At the B3LYP-D4/C-PCM with no outer waters level, [HfF5(OH)]²⁻(aq) (octahedral coordination, spin singlet) shows a shortest bond distance d(Hf–F) of 2.034 Å, a length of the longest hafnium–fluorine bond of 2.055 Å and a Hf–O(hydroxide) bond distance of 2.071 Å.
At the r2SCAN+rVV10 level, bis(ethylcyclopentadienyl)ruthenium adsorbed on a full inhibitor layer of butanethiol (bound by BuSH + OH* → C4H9S* + H2O; 3.1 per nm²) on amorphous Ta2O5 with 4.7×10¹⁴ OH/cm² (A = 1.27 nm² per cell) (remark: not checked against measurements; one patch of a glass that a learned potential made; the slab has a lower form) shows a molecular adsorption energy (negative if bound) of -0.84 eV.
At the RPBE//r2SCAN+rVV10 level, the etch step *RuCl3 + *Cl → RuCl4(g) (the Ru is an adatom, and takes Cl from the terrace) on Ru(0001) with 6.0 Cl per nm² on its terrace (1.01 nm² cell) (remark: not checked against measurements; a structure isn't fully relaxed; the open-shell product is less sure) shows a reaction energy including product desorption of 2.04 eV and an energy to desorb the gaseous product of 2.40 eV.
At the RPBE + Boltzmann transport level, LuPdAl [P-62m] (remark: the same calculation in r2SCAN missed its lab check; the phonons aren't converged; the lattice has imaginary phonons at 295 K in one or more functionals) shows an electrical resistivity due to phonon scattering at 295 K, current along a of 38.3 μΩ cm, a ρ_c(295 K), phonon-limited of 18.8 μΩ cm and an average electrical resistivity over crystal directions at 295 K, phonon scattering only of 28.5 μΩ cm.
According to HSE06, interstitial H next to interstitial N in monoclinic HfO2 [P21/c] (net spin 1 μB at charge -1 and 0 μB at charge -2, in a metastable form at charge -2) (remark: one charge is never the lowest (negative U); the same atoms are lower as another defect; such energies were too low in their lab check) has a vertical luminescence energy for conduction-band electron capture, initial defect charge -1 of 1.14 eV and a vertical defect-to-conduction-band transition energy, initial charge -2 of 4.43 eV.
According to r2SCAN, H_i defect in amorphous In-Ga-Zn oxide, cation ratio In:Ga:Zn = 4:2:3 (charge +1, hydroxyl O bonded to Zn at 2.09 Å and In at 2.18 and 2.34 Å, next O at 1.71 Å from H) (remark: a learned potential made the glass; this method's wavenumbers just missed their lab check) has a ν_O-H (harmonic) of 3140 cm^-1, an oxygen–hydrogen bond length of 0.994 Å and a Bader charge of H of 0.61 e.
At the a collision-limit estimate on ωB97M(2)//PBE0-D3(BJ) level, the gas-phase reaction AlMe(OMe)2 → Al(OMe)2 + Me (remark: not checked against measurements) shows a log10(k∞,max/s⁻¹) at 200 °C of -21.3, a log10(k∞,max/s⁻¹) at 300 °C of -14.4 and a log10(k∞,max/s⁻¹) at 400 °C of -9.6.
According to RPBE, the titanium adatom on the silicon-terminated (021) face of C49-phase TiSi2 (bulk-terminated surface) (remark: the same calculation in r2SCAN missed its lab check on pure metals' adatoms; a lower path may exist; uses lower magnetic states in which it wasn't relaxed; another, rearranged cut of this plane is lower; this ideal face wouldn't be stable in equilibrium) has a migration barrier perpendicular to [100] of 1.64 eV and a diffusion activation energy Q = E_f + E_m across [100], stoichiometric crystal at 300 °C of 2.93 eV.